Calculated properties

- tetragonal La₂IrRhB₂N₂ (#115): r²SCAN theoretical VBM–CBM gap 0.00 eV
- hexagonal NaBeSb (#194), (112̄0) facet, 6.2 Å film: r²SCAN ionisation energy 4.59 eV
- monoclinic NbAs₂ (#12), (100) facet, 4.1 Å film: SCAN WF 5.10 eV
- monoclinic CdAs₂ (#14), (001) facet, 4.1 Å film: HSEsol conduction band minimum below the vacuum level 4.45 eV
- monoclinic Ga₄AlP₂Sb₃ (#8), Se_P (next to 1 Al and 3 Ga), 1 in 6: MACE-MPA-0 (machine-learned potential) energy of substitution -0.42 eV
- monoclinic InPS₂Se₂ (#5), (100) facet, 5.9 Å film: r²SCAN (remark: doubtful: it includes the strain energy of another functional's geometry) surface energy per unit area 0.35 J/m^2
- tetragonal Ti₆CON (#102): N12 V/N 12.1 A^3/atom
- hexagonal V₂AlN (#194): GGA-PBEsol elastic stiffness coefficient c33 357.6 GPa, elastic stiffness coefficient c44 152.8 GPa, ν_VRH 0.209, v_L (polycrystal) 8.473 km/s, shear sound speed (polycrystalline) 5.140 km/s, θ_D from elastic constants 751.3 K